DFT results

monoclinic SnSi$_{7}$N$_{10}$ in Pc; r2SCAN; closest Si–N contact distance 1.65 Å; closest Sn–N contact distance 2.24 Å